1. LiCaSb in No. 62, (001) surface, film thickness 12.3 Å: HSE12 calculated electronic band gap 1.43 eV
2. orthorhombic CsO4I in Pnma, (001) surface, 14.4 Å film: DFT-HSE06 calculated electronic band gap 4.87 eV
3. AsSb2P3 in Cm: rev-vdW-DF2 (remark: doubtful: the gap is so narrow that the bands may be crossed or inverted) calculated electronic band gap 0.02 eV
4. Y2CS in No. 194, (11-20) surface, film thickness 5.5 Å: r2SCAN+rVV10 calculated electronic band gap 0.46 eV
5. Ca4AgCuN2 in Amm2: HISS calculated electronic band gap 0.00 eV
6. NbNiCuAl in No. 216, (110) surface, film thickness 10.6 Å: optB86b-vdW calculated electronic band gap 0.00 eV
7. MgYNi2Si2 in No. 164, (11-20) surface, film thickness 6.0 Å: DFT-r2SCAN calculated electronic band gap 0.00 eV
8. ZrTi3S4Se4, sheet: BLYP calculated electronic band gap 0.00 eV
9. TiNbNi in No. 46: DFT-HSE06 calculated electronic band gap 0.00 eV
10. Fe3Al2Si in No. 194: DFT (LDA) calculated electronic band gap 0.00 eV
11. Ag2CdSiTe4 in I-42m, (100) surface, 6.3 Å film: MS-PBEl calculated electronic band gap 1.72 eV
12. RbCuO2 in C2/c, (100) surface, 6.4 Å film: DFT-HSE06 calculated electronic band gap 3.00 eV
13. SrLaVO4 in No. 63: DFT-PBEsol calculated electronic band gap 0.00 eV
14. Nb4VC5 in No. 12, (110) surface, film thickness 11.8 Å: DFT-HSE06 calculated electronic band gap 0.00 eV
15. Ti4GaGeN2 in P-6m2: DFT-PBEsol calculated electronic band gap 0.00 eV
16. In2Al2Se3Te in No. 6: r2SCAN+D3(BJ) calculated electronic band gap 1.35 eV